Simulation summary

[r²SCAN] Na2LaAlS4 (space group I-42m): density = 3.04 g/cm³, energy above competing phases = 113 meV/atom, cohesive energy = 4.35 eV/atom
[r²SCAN] HfSiOTe3 (space group Cmmm): density = 6.00 g/cm³, energy above competing phases = 166 meV/atom, cohesive energy = 4.56 eV/atom
[r²SCAN] CmTiO3 (space group Pnma): density = 9.48 g/cm³, energy above competing phases = -18 meV/atom, cohesive energy = 6.80 eV/atom, states at Fermi level = 0.07 per eV per atom
[r2SCAN+D4] Zr (space group R-3m): density = 6.48 g/cm³, energy above competing phases = 54 meV/atom, states at Fermi level = 1.29 per eV per atom; vs measured: Zr (hcp, P63/mmc): density = 6.51 g/cm³ (293 K)
[r²SCAN] Y4RuGe8 (space group P-1): density = 6.47 g/cm³, energy above competing phases = -42 meV/atom, cohesive energy = 4.88 eV/atom, states at Fermi level = 0.40 per eV per atom
[r2SCAN+U] HoNiO3 (space group P21/c): density = 8.63 g/cm³
[r²SCAN] ScGeSbTe4 (space group Pnma): density = 5.55 g/cm³, energy above competing phases = 55 meV/atom, cohesive energy = 3.32 eV/atom
[r2SCAN+U] α-VO(SO4): density = 3.41 g/cm³, energy above competing phases = 16 meV/atom; vs measured: density = 3.36 g/cm³ (α, powder, X-ray density)